compound & system & theory & remark & band-filling shift of the absorption edge for as many electrons in the rigid bands of the dopant-free host [eV] & rigid-band conductivity effective mass of the pure host at the same free-electron density [mₑ] & unscreened plasmon energy of the undoped host at matched electron density in the rigid-band approximation (RBA) [eV] \\
\hline
InAs (F-43m) with Se on 3.7% of the As sites (6.6×10²⁰ cm⁻³) & periodic array of neutral dopants, at the undoped r2SCAN+rVV10 lattice, no spin-orbit coupling & HSE06 on r²SCAN geometries & this method missed its lab check & 1.514 & 0.233 & 1.97 \\